Computed values

formula, system, functional, remark, isotropic ²⁷Al hyperfine coupling a [MHz], axial ²⁷Al hyperfine coupling b (A∥ = a + 2b) [MHz]
alpha-alumina, "nitrogen-on-oxygen substitution complexed with an aluminum monovacancy, charge -1, spin 1/2, about C1 symmetry, nucleus: Al with 5 O at 1.76 to 2.10 Å and 1 N at 2.01 Å, 2.01 Å from the atom with the most spin", DFT-HSE06, the isotropic part lacks core polarization, -20.4, 0.80
w-aluminum nitride, "phosphorus-on-aluminum substitution, charge +1, spin 1/2, about Cs symmetry, nucleus: Al with 4 N at 1.87 to 1.95 Å, 3.13 Å from the atom with the most spin, mean of 2 alike", DFT-HSE06, this charge is never the stable one; the isotropic part lacks core polarization, 13.8, 1.31